First-principles data

Ti4MoSi3 (Cmmm), at 8 GPa; LAK; density of states within about 0.2 eV of the Fermi energy: 0.761 states/eV per atom
Sr₂Pd₄ZnSi₃ (P4̄m2); DFT-PBEsol; density of states within about 0.2 eV of the Fermi energy: 0.510 states/eV per atom
NiCuAl₂ (P4/mmm); DFT (r2SCAN); density of states within about 0.2 eV of the Fermi energy: 0.225 states/eV per atom; average v_F: 9.313 10⁵ m/s
Zr₄CrAlN₂ (P6̄m2); PBEsol+SOC (remark: doubtful); density of states within about 0.2 eV of the Fermi energy: 1.231 states/eV per atom